{"formula": "Hg4S2SeTe", "sg": "Cm", "xc": "DFT (LDA)", "remark": "doubtful: it includes the strain energy of another functional's geometry", "energy of formation [eV per atom]": -0.20}